compound, symmetry, theory, total magnetic moment per atom [μB per atom]
Tl2Ta3HS6, "P6_3/mcm, No. 193", r2SCAN+rVV10, 0.00